Calculations on a (110)-oriented surface of BrI2Na3 (space group I4/mmm, tetragonal) (15.7 Å slab) with BLYP yield an electron affinity of 2.03 eV.
With SCAN, we obtain for Pb3S4Zn (space group Pm-3m, cubic) (remark: doubtful: it includes the strain energy of another functional's geometry) an E_f of -0.44 eV per atom.
Calculations on a (101)-oriented surface of Mn5NbV4 (space group P4/mmm, tetragonal) (5.6 Å slab) with HSEsol (remark: doubtful: it includes the strain energy of another functional's geometry) yield a surface energy γ of 3.98 J m⁻².
Calculations on Ag_Ir in CuIr2Mg3 (space group C2/m, monoclinic) (1/8 substitution) with PBEsol yield a density of states within about 0.4 eV of the Fermi energy of 0.301 states/eV per atom.
With r2SCAN, we obtain for Ni substituting for Ga in CuHg2GaSe4 (space group I-4) (1 in 5) a substitution energy E_sub of 1.55 eV.
Calculations on the (11-20) surface of Sc4SnBiN2 (space group P-6m2) (6.6 Å film) with PBEsol yield a surface energy γ of 1.39 J m⁻².
With PBEsol, we obtain for Mn_Ti (site 1 of 4) in CN4Ti8 (space group P-4m2, tetragonal) (1/16 substitution) a substitution energy E_sub of 2.17 eV.
With BEEF-vdW, we obtain for CoNiIn12 (space group I4/mmm) a calculated bandgap of 0.00 eV.
With HISS+SOC, we obtain for a thin (10-10)-oriented layer of AlSr (ca. 12 Å thick, outermost aluminum exchanged for indium) a calculated bandgap of 0.00 eV.
Calculations on GeSi2Ta3V3 (space group P-6, hexagonal) with PBEsol yield a mixing enthalpy with respect to P-62m TaVGe and P-62m TaVSi of -12.75 meV/atom, a Poisson's ratio (Voigt–Reuss–Hill average) of 0.300, a longitudinal sound speed in the polycrystalline material of 5.653 km s⁻¹, a transverse elastic wave velocity in the polycrystal of 3.021 km s⁻¹ and a Debye temperature Θ_D from the average sound velocity of 411.7 K.
With r2SCAN, we obtain for Zn_Mn in Mn2Pd9Y (space group P4/mmm, tetragonal) (1/4 substitution) (remark: not the ground state) a cell parameter a of 3.995 Å, a cell length c of 11.73 Å, an average distance from the dopant site to its 12 nearest neighbors of 2.760 Å and a relative change in volume per atom of -0.288 %.
With PBEsol, we obtain for neutral Vac_Al in ordered Ga0.75Al0.25P0.5Sb0.5 (space group C2, monoclinic) (32-atom cell, μ_i = μ_i(pure element)) a formation enthalpy of 2.84 eV.
With HSE06, we obtain for neutral Vac_Cu in As4Ca3Cu2Ni2 (space group P-3m1, trigonal) (33-atom cell, μ_i = μ_i(pure element)) (remark: doubtful: it includes the strain energy of another functional's geometry) a formation enthalpy of 0.78 eV.
With r²SCAN+D3(BJ), we obtain for Pt3S2Se8Ta2 (space group C2/m, monoclinic) an atomic volume of 21.4 Å³/atom.
Calculations on Pd8TeS (space group P-4) with SevenNet-l3i5 (machine-learned potential) yield a transverse elastic wave velocity in the polycrystal of 1.735 km s⁻¹ and a Debye temperature Θ_D from the average sound velocity of 229.4 K.
With vdW-DF3-opt2, we obtain for Rh4Sc4Y5 (space group I4/m, tetragonal) (remark: doubtful: it includes the strain energy of another functional's geometry) an E_f of -0.61 eV per atom.